DFT results

Task: estimate the PBE0-D3(BJ) result for the gas-phase reaction ZrCl3I → ZrCl2I + Cl.
Answer: length of the Zr-Cl bond to the dissociating ligand before dissociation 2.313 Å, sum of Wiberg-Mayer bond orders to the leaving ligand 1.07, inverse compliance constant of the breaking bond 250 N/m, Bader charge of the leaving ligand in the reactant -0.59 e and vertical electronic dissociation energy (unrelaxed fragments) 500 kJ mol⁻¹

Task: estimate the r2SCAN+rVV10 result for the reaction Hf(NMe2)4 → Hf(NMe2)3* + NMe2* (Hf(NMe2)4 = tetrakis(dimethylamido)hafnium) at a full inhibitor layer of butyl(dimethylamino)dimethylsilane (bound by SiMe2(nBu)(NMe2) → SiC8H20N* + ½ H2; 2.0 per nm²) on W(110) (clean surface) (1.48 nm² cell) (remark: not checked against measurements).
Answer: ΔE‡ relative to the separated reactants 1.61 eV, activation barrier from the adsorbed state 2.52 eV and shift of the transition-state energy by the inhibitor, inhibited less uninhibited surface, each at its best site 5.19 eV

Task: estimate the rev-vdW-DF2//r2SCAN+rVV10 result for HCOOH on 2×1-reconstructed Si0.5Ge0.5(100) with both atoms of each dimer capped by one Cl (coverage 0.82 per nm², intact) (remark: not checked against measurements; one random arrangement of the alloy).
Answer: adsorption energy, defined as E(adsorbate/surface) − E(surface) − E(free adsorbate) -0.39 eV

Q: What does optB88-vdW//rev-vdW-DF2 give for the reaction HCOOH* → HCOO* + H* on Ru(10-11) (remark: the same calculation in rev-vdW-DF2 missed its lab check)?
A: The intrinsic activation energy of the surface step, from the adsorbed reactant is 0.40 eV and the energy of the activated complex relative to the reactant in the gas phase is -0.66 eV.

Task: estimate the PBEsol on HSE06 geometries result for the model's 3 O atoms bonded to one C and one Si in the amorphous SiO2 in a stack of SiO2 on the polar faces of 4H-SiC (model 3) (remark: atoms' shifts narrowly missed their lab check; one small model of the interface).
Answer: average initial-state O 1s core-level shift relative to the mean binding energy inside the amorphous SiO2 0.39 eV, minimum initial-state ΔBE(O 1s) vs. mean line in the a-SiO2 interior 0.25 eV and O 1s ΔBE_max (initial state, vs. a-SiO2 interior mean) 0.61 eV

Task: estimate the LAK on r2SCAN geometries result for a Ga atom (bonded to 4 O at 1.82 to 1.86 Å) in amorphous indium gallium oxide with an atomic In:Ga ratio of 1:1 (defect-free, quenched sample 3) (remark: such values missed their lab check; a learned potential made the glass).
Answer: gallium-71 quadrupolar coupling C_Q 13.6 MHz

Q: What does HSE06 on r2SCAN geometries give for an O atom (neighbours Ga at 1.79 Å (which has 3 O), Ga at 1.92 Å (5 O), Ga at 2.02 Å (5 O); 3.16 Å from the defect) at an O vacancy holding one H (charge 0; as H on metal; the missing O was bonded to 2 Ga and 1 Zn; nearest metals Ga at 1.8 Å, Ga at 2.0 Å, Zn at 2.4 Å, Ga at 3.1 Å and Ga at 3.1 Å) in amorphous gallium zinc oxide with an atomic Ga:Zn ratio of 5:1 (remark: a learned potential made the glass; this form is never the stable one in HSE06)?
A: The local s spin magnetization inside the PAW sphere is 0.004 electrons and the p component of the local spin magnetization in the PAW sphere is 0.080 electrons.

Task: estimate the r2SCAN meta-GGA result for one Cl atom replacing one O atom in amorphous In-Ga oxide (In:Ga atomic ratio 3:1) (at an O site originally bonded to Ga at 1.97 Å, In at 2.12 Å, In at 2.19 Å, In at 2.32 Å, Fermi level at the conduction band minimum, against ½Cl2 and ½O2) (remark: a learned potential made the glass; not checked against measurements; one site in one model).
Answer: E_f (q = +1) 1.62 eV